1. La6Ga2NF in Fm-3m: r2SCAN+rVV10 ωp 3.35 eV, square root of the mean-square Fermi velocity 4.50 ×10⁵ m/s, interconnect figure of merit ρλ 20.7 ×10⁻¹⁶ Ω m²
2. orthorhombic Co2As (dicobalt arsenide) in Amm2: r²SCAN ωp 1.34 eV, square root of the mean-square Fermi velocity 1.11 ×10⁵ m/s, interconnect figure of merit ρλ 33.8 ×10⁻¹⁶ Ω m², minimum plasma energy ħω_p 0.87 eV, maximum plasma frequency 1.57 eV, product of resistivity and electron mean free path along the most favourable axis 26.4 ×10⁻¹⁶ Ω m²
3. tetragonal Ti4Ni15Ga in P4/mmm: r²SCAN ωp 2.03 eV, square root of the mean-square Fermi velocity 2.42 ×10⁵ m/s, interconnect figure of merit ρλ 41.0 ×10⁻¹⁶ Ω m², minimum plasma energy ħω_p 1.44 eV, maximum plasma frequency 2.27 eV, product of resistivity and electron mean free path along the most favourable axis 32.6 ×10⁻¹⁶ Ω m²
4. Ta3Zn3C in Fd-3m: r²SCAN ωp 1.71 eV, square root of the mean-square Fermi velocity 2.27 ×10⁵ m/s, interconnect figure of merit ρλ 41.9 ×10⁻¹⁶ Ω m²
5. tetragonal Ca5AgSn4 in P4/mmm: r²SCAN ωp 5.30 eV, square root of the mean-square Fermi velocity 8.94 ×10⁵ m/s, interconnect figure of merit ρλ 17.0 ×10⁻¹⁶ Ω m², minimum plasma energy ħω_p 1.92 eV, maximum plasma frequency 6.34 eV, product of resistivity and electron mean free path along the most favourable axis 12.2 ×10⁻¹⁶ Ω m²
6. orthorhombic WFe14Ge in Cmmm: r²SCAN ωp 3.34 eV, square root of the mean-square Fermi velocity 2.93 ×10⁵ m/s, interconnect figure of merit ρλ 15.1 ×10⁻¹⁶ Ω m², minimum plasma energy ħω_p 2.52 eV, maximum plasma frequency 3.74 eV, product of resistivity and electron mean free path along the most favourable axis 12.1 ×10⁻¹⁶ Ω m²
7. Ta4Nb4Mo3 in C2/m: r²SCAN ωp 5.69 eV, square root of the mean-square Fermi velocity 4.63 ×10⁵ m/s, interconnect figure of merit ρλ 7.92 ×10⁻¹⁶ Ω m², minimum plasma energy ħω_p 5.42 eV, maximum plasma frequency 6.10 eV, product of resistivity and electron mean free path along the most favourable axis 7.08 ×10⁻¹⁶ Ω m²
8. tetragonal YPdPtSi2 in P4/nmm: r²SCAN ωp 5.01 eV, square root of the mean-square Fermi velocity 6.22 ×10⁵ m/s, interconnect figure of merit ρλ 12.7 ×10⁻¹⁶ Ω m², minimum plasma energy ħω_p 3.73 eV, maximum plasma frequency 5.54 eV, product of resistivity and electron mean free path along the most favourable axis 10.6 ×10⁻¹⁶ Ω m²
9. Mn17Si2C4 in P21/m: r²SCAN ωp 0.80 eV, square root of the mean-square Fermi velocity 0.73 ×10⁵ m/s, interconnect figure of merit ρλ 63.7 ×10⁻¹⁶ Ω m², minimum plasma energy ħω_p 0.66 eV, maximum plasma frequency 0.95 eV, product of resistivity and electron mean free path along the most favourable axis 50.1 ×10⁻¹⁶ Ω m²
10. monoclinic Ni3Mn(PO4)4 in Pm: r2SCAN+U ωp 0.58 eV, square root of the mean-square Fermi velocity 1.39 ×10⁵ m/s, interconnect figure of merit ρλ 216 ×10⁻¹⁶ Ω m², minimum plasma energy ħω_p 0.44 eV, maximum plasma frequency 0.72 eV, product of resistivity and electron mean free path along the most favourable axis 153 ×10⁻¹⁶ Ω m²
11. hexagonal ZrAuAl in P-6m2: r²SCAN ωp 4.25 eV, square root of the mean-square Fermi velocity 5.06 ×10⁵ m/s, interconnect figure of merit ρλ 14.4 ×10⁻¹⁶ Ω m², minimum plasma energy ħω_p 3.69 eV, maximum plasma frequency 5.19 eV, product of resistivity and electron mean free path along the most favourable axis 10.9 ×10⁻¹⁶ Ω m²
12. monoclinic Mg8NiGa2 in C2/m: r²SCAN ωp 4.89 eV, square root of the mean-square Fermi velocity 7.41 ×10⁵ m/s, interconnect figure of merit ρλ 16.3 ×10⁻¹⁶ Ω m², minimum plasma energy ħω_p 4.45 eV, maximum plasma frequency 5.30 eV, product of resistivity and electron mean free path along the most favourable axis 14.3 ×10⁻¹⁶ Ω m²
13. Sc3Zn4Ge2 in P-62m: r²SCAN ωp 2.65 eV, square root of the mean-square Fermi velocity 3.46 ×10⁵ m/s, interconnect figure of merit ρλ 25.8 ×10⁻¹⁶ Ω m², minimum plasma energy ħω_p 2.59 eV, maximum plasma frequency 2.75 eV, product of resistivity and electron mean free path along the most favourable axis 22.9 ×10⁻¹⁶ Ω m²
14. tetragonal ScCu2Zn4 in I4/mmm: r²SCAN ωp 5.24 eV, square root of the mean-square Fermi velocity 6.80 ×10⁵ m/s, interconnect figure of merit ρλ 12.6 ×10⁻¹⁶ Ω m², minimum plasma energy ħω_p 5.03 eV, maximum plasma frequency 5.62 eV, product of resistivity and electron mean free path along the most favourable axis 11.2 ×10⁻¹⁶ Ω m²
15. hexagonal BaCuAg in P-6m2: r²SCAN ωp 4.11 eV, square root of the mean-square Fermi velocity 6.89 ×10⁵ m/s, interconnect figure of merit ρλ 21.1 ×10⁻¹⁶ Ω m², minimum plasma energy ħω_p 3.38 eV, maximum plasma frequency 4.43 eV, product of resistivity and electron mean free path along the most favourable axis 18.7 ×10⁻¹⁶ Ω m²
16. tetragonal YHf2Ir3 in P4/mmm: r²SCAN ωp 3.61 eV, square root of the mean-square Fermi velocity 3.53 ×10⁵ m/s, interconnect figure of merit ρλ 15.1 ×10⁻¹⁶ Ω m², minimum plasma energy ħω_p 2.97 eV, maximum plasma frequency 3.89 eV, product of resistivity and electron mean free path along the most favourable axis 13.3 ×10⁻¹⁶ Ω m²